Simulation summary

formula & system & method & remark & log10 of an upper bound on the rate constant in s⁻¹ (300 °C, in 100 Pa of N2) \\
\hline
gas-phase reaction Ir(acac)(cod) → Ir(cyclo[CH2CH2CHCHCH2CHCHCH])(acac) + H & acac: acetylacetonate, cod: 1,5-cyclooctadiene & a collision-limit estimate on ωB97M(2)//PBE0-D3(BJ) with Lindemann falloff & not checked against measurements & -17.4 \\
gas-phase reaction Al(C2H5)2Cp → Al(C2H5)2 + Cp & - & a collision-limit estimate on r2SCAN-D4//PBE0-D3(BJ) with Lindemann falloff & not checked against measurements & -9.2 \\
gas-phase reaction SiI4 → SiI3 + I & - & a collision-limit estimate on PBE0-D3(BJ) with Lindemann falloff & not checked against measurements & -8.4 \\
gas-phase reaction Al(N(CH3)2)(CH3)2 → Al(N(CH3)2)(CH3) + CH3 & - & a collision-limit estimate on r2SCAN-D4//PBE0-D3(BJ) with Lindemann falloff & not checked against measurements & -11.1 \\
gas-phase reaction Cu(Me-amd) → Cu + Me-amd & Me-amd: N,N'-dimethylacetamidinate & a collision-limit estimate on ωB97M-V//PBE0-D3(BJ) with Lindemann falloff & not checked against measurements & -7.2 \\
the gas-phase reaction CH3C(O)CHCO → OCCHCO + CH3 & - & a collision-limit estimate on CCSD(T)//PBE0-D3(BJ) with Lindemann falloff & not checked against measurements & -13.3 \\
gas-phase reaction SiCl3CH2CHCH2 → CH2CHCH2 + SiCl3 & - & a collision-limit estimate on CCSD(T)//PBE0-D3(BJ) with Lindemann falloff & not checked against measurements; the program warned about an electronic state & -10.9 \\
gas-phase reaction Ru(CH3)Cp(CO)2 → RuCp(CO)2 + CH3 & - & a collision-limit estimate on CCSD(T)//PBE0-D3(BJ) with Lindemann falloff & not checked against measurements & -3.2 \\
gas-phase reaction Ru(C6H6)(chd) → Ru(C6H6) + chd & chd: 1,3-cyclohexadiene & a collision-limit estimate on r2SCAN-D4//PBE0-D3(BJ) with Lindemann falloff & not checked against measurements; the products need a change of spin & -12.4 \\
gas-phase reaction Al(C2H5)2(dmap) → Al(C2H5)(dmap) + C2H5 & dmap: 1-dimethylamino-2-propoxide & a collision-limit estimate on CCSD(T)//PBE0-D3(BJ) with Lindemann falloff & not checked against measurements & -10.5 \\
the gas-phase reaction CHCCHCHCCH → CHCCHCCCH + H & - & a collision-limit estimate on ωB97M-V//PBE0-D3(BJ) with Lindemann falloff & not checked against measurements & -21.3 \\
gas-phase reaction Al(EtCp)I2 → Al(EtCp)I + I & - & a collision-limit estimate on CCSD(T)//PBE0-D3(BJ) with Lindemann falloff & not checked against measurements & -11.7 \\
the gas-phase reaction BCl3 → BCl2 + Cl & - & a collision-limit estimate on ωB97M-V//PBE0-D3(BJ) with Lindemann falloff & not checked against measurements & -32.2 \\
gas-phase reaction Hf(N(CH3)2)3Cp → Hf(CH3NCH2)(N(CH3)2)Cp + HN(CH3)2 & - & transition-state theory on r2SCAN-D4//PBE0-D3(BJ) with Lindemann falloff & the same calculation in ωB97M-V missed its lab check on main-group rates; the saddle lies below the separated products & -1.2 \\
gas-phase reaction MoOBr4 → MoOBr3 + Br & - & a collision-limit estimate on CCSD(T)//PBE0-D3(BJ) with Lindemann falloff & not checked against measurements & 2.7 \\
gas-phase reaction RuI3 → RuI2 + I & - & a collision-limit estimate on ωB97M-V//PBE0-D3(BJ) with Lindemann falloff & not checked against measurements; spin-orbit coupling is treated only roughly & -0.2 \\